First-principles data

ordered Hf$_{0.5}$Zr$_{0.5}$O$_{2}$ (Pc), nearest-neighbor Ti$_\text{Hf}$–Y$_\text{Zr}$ pair, polar orthorhombic phase, Hf and Zr in alternate (001) planes, charge 0, spin 1/2, about C1 symmetry, nucleus: Zr with 7 O at 1.98 to 2.29 Å, 3.15 Å from the atom with the most spin by r2SCAN on HSE06 geometries (remark: not checked against measurements; a lower, rearranged state exists) → quadrupole interaction constant eQV_zz/h for zirconium-91 -37.8 MHz
monoclinic ZrO2 (P21/c), Pd on Zr's site, charge -1, spin 1/2, about C1 symmetry, nucleus: Zr with 7 O at 2.00 to 2.32 Å, 3.94 Å from the atom with the most spin by DD-PBE0 on HSE06 geometries (remark: not checked against measurements) → quadrupole interaction constant eQV_zz/h for zirconium-91 -31.6 MHz
wurtzite AlN (P63mc), Hf on Al's site next to Zr on Al's site, charge 0, spin 1, about Cs symmetry, nucleus: Zr with 5 N at 2.09 to 2.79 Å, part of the defect and with the most spin by r2SCAN on HSE06 geometries (remark: not checked against measurements; the ground state is unsure) → quadrupole interaction constant eQV_zz/h for zirconium-91 -23.4 MHz
monoclinic hafnium oxide (P2$_{1}$/c), nearest-neighbor Zr$_\text{Hf}$–H$_\text{i}$ pair, charge 0, spin 1/2, about C1 symmetry, nucleus: Zr with 7 O at 2.14 to 2.25 Å and 1 H at 2.34 Å, part of the defect and with the most spin by DD-PBE0 on HSE06 geometries (remark: not checked against measurements; this charge is never the stable one) → quadrupole interaction constant eQV_zz/h for zirconium-91 18.7 MHz